Simulation summary

Calculations on gaseous SeH(OSiMe3)⁺ (doublet, cation of: hydrido(trimethylsiloxo)selenium) with ωB97X-D3(BJ) yield a Se–H distance (center to ligand) of 1.483 Å, an internuclear separation R(Se–O) of 1.682 Å and a hydrogen–selenium–oxygen angle of 95 degrees.